DFT-HSE06 predicts that GdCdAsO in P4/nmm (-2.4% biaxial strain in the (001) plane) has a net magnetic moment μ of 1.75 μ_B/atom.
TASK gives Co12PdRu3 in P-6m2 a net magnetic moment μ of 1.46 μ_B/atom.
OFR2 gives ZrIrCo4 in F-43m, cubic (uniaxially strained by +1% along [001]) a net magnetic moment μ of 1.03 μ_B/atom.
DFT (LDA) predicts that TlVS2O8 in C2/m has a net magnetic moment μ of 0.17 μ_B/atom.